Computed values

Q: What does r²SCAN give for a TiMg(1 0 1) slab (P4/nmm, no. 129) (t_film = 13.7 Å)?
A: The work function is 3.6 eV.